Simulation summary

We ran an optimally tuned hybrid with spin-orbit coupling on chalcopyrite GaCuTe2 and found that its computed band gap is 1.2 eV. Experimentally, it has a band gap of 1.23 eV (chalcopyrite).
When a (01-12)-oriented surface of huntite-type NdGa3B4O12 is calculated with r²SCAN, the E_surf is 1.6 J/m2.
We ran r²SCAN on a (10-14)-oriented surface of rhombohedral MoHfC2 in R-3m and found that its work function is 3.6 eV.
When ZrV3C in Pnma is calculated with r²SCAN, the volume per atom is 13 A^3/atom.
We ran r²SCAN on orthorhombic Al7Pt4Ca3 in Immm and found that its B0 is 80 GPa.
We ran RPBE on a (100)-oriented surface of tetragonal CoFe3 in P4/mmm and found that its DFT (RPBE) adsorption energy for N* is -0.82 eV.
When the Zn_{Al} defect in cubic ordered In0.875Al0.125As in F-43m is calculated with a hydrogen-like model (on r2SCAN+rVV10's band mass) (remark: a hydrogen-like estimate), the defect acceptor level above the valence band edge is 0.04 eV and the deepest defect level measured from the nearest band edge is 0.04 eV.
When triclinic NbSbO4 in P-1 is calculated with r²SCAN, the enthalpy of formation is -2.3 eV per atom.
We ran r2SCAN+rVV10 on tetragonal Ni2TiMgSb2 in I-42d and found that its enthalpy of formation is -0.6 eV per atom.
When tetragonal Co3Fe2Mn in P4/mmm is calculated with r²SCAN, the max. atomic moment is 3.34 μ_B, the magnetisation μ0M is 2.37 T, the modulus of the electron spin polarization P(EF) is 80 % and the ferromagnetic stabilization energy relative to the lowest competing magnetic order is 183 meV per magnetic atom.
We ran HSE on rhombohedral SiTe in R3m and found that its computed direct gap Eg^dir is 0.37 eV and its computed electronic band gap Eg with SOC included is 0.08 eV. As measured, SiTe (amorphous) has an optical gap of 1.24 eV (mobility edge to mobility edge transition, pump-probe reflectivity).
We ran HSE on monoclinic Pr3Si2S8I in C2/c (remark: 4f levels left out) and found that its computed direct gap Eg^dir is 3.53 eV and its computed electronic band gap Eg with SOC included is 3.43 eV.